At the PBEsol ΔSCF on r2SCAN+rVV10 geometries level, a surface O atom (bonded to 3 Al, and to Zn of the adsorbate; 2.7 Å below the adsorbate-free surface's top heavy atom; one of 2 alike) beside the adsorbed product of the step O-H* + ZnEt2 → O-ZnEt* + C2H6 on chlorinated α-Al₂O₃(0001) slab with a terminal Cl density of 5.1 nm⁻² and a bridging OH density of 5.1 nm⁻² (surface coverage 0.73 nm⁻²) (remark: its lab check passed, but had no case like this; the product may have lower forms) shows a core-level O 1s binding energy (from the vacuum level of the adsorbate-free surface, calibrated to one measured line) of 538.01 eV and a core-level O 1s binding-energy shift (relative to the substrate's own line) of -0.04 eV.
At the DFT (r2SCAN) level, a Ga atom (bonded to 4 O; 3.59 Å from the defect) at an O vacancy (charge 0; the missing O was bonded to 4 Zn; nearest metals Zn at 1.6 Å, Zn at 1.8 Å, Zn at 1.8 Å, Zn at 2.9 Å and Zn at 3.1 Å) in amorphous In-Ga-Zn oxide (In:Ga:Zn = 1:3:6) (remark: not checked against measurements; a learned potential made the glass; with the core hole its sign may differ) shows an initial-state Ga 1s binding-energy shift (relative to its element's mean in the defect-free film) of 0.29 eV and an initial-state Ga 1s binding-energy shift (relative to the same atom without the defect) of -0.04 eV.
At the r2SCAN+rVV10 level, an adsorbed Ta monomer on the clean (0001) surface of beta-Si₃N₄ (remark: this method missed its lab check on metal adatoms; the surface is metastable, as it has a lower form) shows an adsorption energy from the free atom (negative if bound) of -8.739 eV.
At the HISS level, missing O atom near the interface of amorphous La₂O₃ with amorphous SiO₂ (4.0 Å from interface 2 in a-La₂O₃, coordinated by 4 La) (remark: one site in one model; the glass itself may hold the carrier; not converged with the cell's size; the same calculation in HSE06 missed its lab check) shows a transition level above valence band of amorphous La2O3 (-1/-2) of 5.06 eV.
According to r2SCAN on HSE06 geometries, Ca on Ga's site in β-Ga2O3 (C2/m) (charge +1, spin 1, on the Ga site with 6 O at a mean 2.00 Å, about C1 symmetry, nucleus: Ga with 4 O at 1.81 to 1.88 Å, 3.59 Å from the atom with the most spin) has a net spin on the atom (in its Voronoi cell) of -0.005 electrons.
According to hybrid DFT (HSE06), N on O's site next to Zr on La's site in hexagonal La2O3 (P-3m1) (charge +3, spin 1/2, on the O site with 4 La at a mean 2.39 Å, about C1 symmetry, nucleus: O with 1 N at 1.36 Å and 5 La at 2.61 to 2.94 Å, 1.36 Å from the atom with the most spin) has an isotropic ¹⁷O hyperfine coupling a of -23.5 MHz, an axial ¹⁷O hyperfine coupling b (A∥ = a + 2b) of -39.5 MHz, a quadrupole coupling eQVzz/h of ¹⁷O of -10.3 MHz, a field-gradient asymmetry η of 0.66, a net spin on the atom (in its Voronoi cell) of 0.227 electrons and a net s spin on the atom (in its PAW sphere) of 0.004 electrons.
At the rev-vdW-DF2 level, an ordered monolayer of the sulfonic acid C4H10O3S (R-SO3H → RSO3* + ½ H2, R = butyl) on bare Rh(111) (4.6 molecules per nm², 2 per cell) (remark: not checked against measurements) shows a reaction energy per molecule (from the uncoated surface and the gas, negative if favourable) of -1.39 eV, a reaction energy per area (from the uncoated surface and the gas, negative if favourable) of -6.4 eV/nm² and a work function of the uncoated surface of 5.46 eV.
According to TASK, interstitial H near the interface of Si3N4 on Si(111) (2.4 Å into the Si from interface 2, bonded to 1 Si at charge +1, bonded to 1 Si at charge -1) (remark: one site in one model; a metastable level in HSE06; the same calculation in HSE06 missed its lab check) has a transition level above valence band of Si (0/-1) of 0.90 eV.